## iridium in Fm-3m, cubic, freestanding 0.22-nm-thick (111)-oriented thin film, 1 atomic layer, 300 K, current along [1-21]
DFT-r2SCAN results
remark: not checked against measurements; the relaxation wasn't fully converged; magnetic here, unlike the bulk, perhaps spuriously
conductance per unit width in the ballistic limit: 8.64 G₀/nm
ballistic Landauer conductance per cross-sectional area G/A: 3.01 ×10¹⁵ S/m²
per-area ballistic conductance ratio (G/A)/(G/A)_bulk: 1.51
fraction of bulk conductivity at the same constant scattering time: 1.62
majority-spin fraction of the ballistic conductance: 29 %

## CoSi2 in Fm-3m, free-standing 0.92 nm thick (111) film, 9 atomic layers, both faces Si-terminated and cut 0.77 Å above the next Co layer, 300 K, current along [1-21]
DFT-r2SCAN results
remark: not checked against measurements
Sharvin conductance per unit width with E<sub>F</sub> shifted by -0.2 eV: 12.7 G₀/nm
Sharvin conductance per unit width with E<sub>F</sub> shifted by -0.1 eV: 12.7 G₀/nm
Sharvin conductance per unit width with E<sub>F</sub> shifted by +0.1 eV: 9.95 G₀/nm
Sharvin conductance per unit width with E<sub>F</sub> shifted by +0.2 eV: 8.07 G₀/nm

## Co in Fm-3m, free-standing 1.8 nm thick (111) film, 9 atomic layers, 300 K, current along [1-21]
RPBE on rescaled PBEsol geometries results
remark: not checked against measurements; a lower magnetic state may have been missed
Sharvin conductance per unit width with E<sub>F</sub> shifted by -0.2 eV: 26.5 G₀/nm
Sharvin conductance per unit width with E<sub>F</sub> shifted by -0.1 eV: 26.4 G₀/nm
Sharvin conductance per unit width with E<sub>F</sub> shifted by +0.1 eV: 29.4 G₀/nm
Sharvin conductance per unit width with E<sub>F</sub> shifted by +0.2 eV: 30.5 G₀/nm

## TiSi2 in Fddd, free-standing 0.21 nm thick (001) film, with a the shortest axis and c the longest, 1 atomic layer, 300 K, current along [100]
PBEsol on rescaled r2SCAN geometries results
remark: not checked against measurements
Sharvin conductance per unit width with E<sub>F</sub> shifted by -0.2 eV: 4.91 G₀/nm
Sharvin conductance per unit width with E<sub>F</sub> shifted by -0.1 eV: 4.83 G₀/nm
Sharvin conductance per unit width with E<sub>F</sub> shifted by +0.1 eV: 4.73 G₀/nm
Sharvin conductance per unit width with E<sub>F</sub> shifted by +0.2 eV: 4.80 G₀/nm

## ruthenium monosilicide in Pm-3m, cubic, freestanding 1.77-nm-thick (111)-oriented thin film, 21 atomic layers, both faces Si-terminated, 300 K, current along [1-21]
PBEsol + non-self-consistent spin-orbit coupling on rescaled r2SCAN geometries results
remark: not checked against measurements
Sharvin conductance per unit width with E<sub>F</sub> shifted by -0.2 eV: 11.1 G₀/nm
Sharvin conductance per unit width with E<sub>F</sub> shifted by -0.1 eV: 10.3 G₀/nm
Sharvin conductance per unit width with E<sub>F</sub> shifted by +0.1 eV: 9.42 G₀/nm
Sharvin conductance per unit width with E<sub>F</sub> shifted by +0.2 eV: 8.17 G₀/nm

## Cu in Fm-3m, free-standing 0.76 nm thick (110) film, 6 atomic layers, with 5.5 F atoms/nm² adsorbed in an ordered layer on the top face, 300 K, current along [001]
PBEsol on rescaled r2SCAN geometries results
remark: not checked against measurements
Sharvin conductance per unit width with E<sub>F</sub> shifted by -0.2 eV: 6.85 G₀/nm
Sharvin conductance per unit width with E<sub>F</sub> shifted by -0.1 eV: 7.47 G₀/nm
Sharvin conductance per unit width with E<sub>F</sub> shifted by +0.1 eV: 8.48 G₀/nm
Sharvin conductance per unit width with E<sub>F</sub> shifted by +0.2 eV: 7.57 G₀/nm

## molybdenum in Im-3m, cubic, freestanding 0.45-nm-thick (110)-oriented thin film, 2 atomic layers, 300 K, current along [001]
RPBE on rescaled r2SCAN geometries results
remark: not checked against measurements
Sharvin conductance per unit width with E<sub>F</sub> shifted by -0.2 eV: 10.8 G₀/nm
Sharvin conductance per unit width with E<sub>F</sub> shifted by -0.1 eV: 11.0 G₀/nm
Sharvin conductance per unit width with E<sub>F</sub> shifted by +0.1 eV: 10.8 G₀/nm
Sharvin conductance per unit width with E<sub>F</sub> shifted by +0.2 eV: 11.1 G₀/nm

## nickel monosilicide in Pnma, orthorhombic, freestanding 1.79-nm-thick (100)-oriented thin film, 28 atomic layers, both faces Si-terminated and cut 0.87 Å above the next Ni layer, 300 K, current along [001]
RPBE on rescaled r2SCAN geometries results
remark: not checked against measurements
conductance per unit width in the ballistic limit: 9.41 G₀/nm
ballistic Landauer conductance per cross-sectional area G/A: 0.401 ×10¹⁵ S/m²
per-area ballistic conductance ratio (G/A)/(G/A)_bulk: 0.819
fraction of bulk conductivity at the same constant scattering time: 0.383

## ruthenium aluminide in Pm-3m, cubic, freestanding 1.04-nm-thick (100)-oriented thin film, 7 atomic layers, both faces Al-terminated, 300 K, current along [010]
RPBE on rescaled r2SCAN geometries results
remark: not checked against measurements
conductance per unit width in the ballistic limit: 10.2 G₀/nm
ballistic Landauer conductance per cross-sectional area G/A: 0.749 ×10¹⁵ S/m²
per-area ballistic conductance ratio (G/A)/(G/A)_bulk: 0.604
fraction of bulk conductivity at the same constant scattering time: 0.568

## tantalum mononitride in P-6m2, hexagonal, freestanding 1.3-nm-thick (0001)-oriented thin film, 9 atomic layers, both faces Ta-terminated, 300 K, current along [11-20]
RPBE on rescaled r2SCAN geometries results
remark: not checked against measurements; functionals differ widely on its moments
conductance per unit width in the ballistic limit: 8.60 G₀/nm
ballistic Landauer conductance per cross-sectional area G/A: 0.508 ×10¹⁵ S/m²
per-area ballistic conductance ratio (G/A)/(G/A)_bulk: 12.3
fraction of bulk conductivity at the same constant scattering time: 10.7

## aluminum in Fm-3m, cubic, freestanding 0.42-nm-thick (110)-oriented thin film, 3 atomic layers, 300 K, current along [001]
RPBE on rescaled r2SCAN geometries results
remark: not checked against measurements
Sharvin conductance per unit width with E<sub>F</sub> shifted by -0.2 eV: 6.54 G₀/nm
Sharvin conductance per unit width with E<sub>F</sub> shifted by -0.1 eV: 6.61 G₀/nm
Sharvin conductance per unit width with E<sub>F</sub> shifted by +0.1 eV: 6.59 G₀/nm
Sharvin conductance per unit width with E<sub>F</sub> shifted by +0.2 eV: 6.77 G₀/nm

## copper dialuminide in I4/mcm, tetragonal, freestanding 2.26-nm-thick (110)-oriented thin film, 21 atomic layers, both faces Al-terminated and cut 1.35 Å above the next Al layer, 300 K, current along [1-1-1]
DFT-r2SCAN results
remark: not checked against measurements
Sharvin conductance per unit width with E<sub>F</sub> shifted by -0.2 eV: 21.8 G₀/nm
Sharvin conductance per unit width with E<sub>F</sub> shifted by -0.1 eV: 21.6 G₀/nm
Sharvin conductance per unit width with E<sub>F</sub> shifted by +0.1 eV: 22.1 G₀/nm
Sharvin conductance per unit width with E<sub>F</sub> shifted by +0.2 eV: 21.3 G₀/nm